anatase-type TiO2 containing 2 interstitial H and 1 Ti-site Zn for every 16 formula units, lowest arrangement found, stress-free, space group P1 | r2SCAN+rVV10 (remark: not checked against measurements) | shortest lattice constant: 3.773 Å | middle lattice constant: 3.778 Å | longest lattice constant: 9.599 Å | volume per formula unit: 34.21 Å³ | largest displacement from an ideal site: 0.52 Å